DFT results

We ran DFT-r2SCAN on Zn on Hf's site near the interface of amorphous HfO2 on amorphous InGa3Zn2O8 (1.0 Å into the amorphous HfO2 from interface 1, at a site bonded to 5 O) (remark: one site in one model; shallow levels aren't counted) and found that its q(EF = E_VBM), a-InGa3Zn2O8 is 0.00 e and its q at EF = E_CBM of amorphous InGa3Zn2O8 is -2 e.
We ran DFT-r2SCAN on O-site N near the a-Al2O3/a-InGa3Zn2O8 interface (0.2 Å into the amorphous InGa3Zn2O8 from interface 1) (remark: one site in one model; shallow levels aren't counted; a nearby site is lower; a lower state of another sort isn't counted; includes a wider rearrangement of the stack; a more oxidized form may be more stable) and found that its q(EF = E_VBM), a-InGa3Zn2O8 is 5 e and its q at EF = E_CBM of amorphous InGa3Zn2O8 is -1 e.